Computed values

When MnCaSrSe3 (Cmcm) is calculated with r2SCAN+rVV10, the maximum spin moment within an atomic sphere is 4.12 Bohr magnetons. When CeNi2Sn2 (I4/mmm) is calculated with r2SCAN meta-GGA, the maximum spin moment within an atomic sphere is 1.00 Bohr magnetons. When Au7Mn3 (C2/m) is calculated with r2SCAN meta-GGA, the maximum spin moment within an atomic sphere is 4.36 Bohr magnetons. We ran r2SCAN+U on GaCoLiF6 (P4_2nm) and found that its maximum spin moment within an atomic sphere is 2.65 Bohr magnetons and its energy by which the best altermagnetic configuration is favored over the best non-altermagnetic one is -0.7 meV per magnetic atom.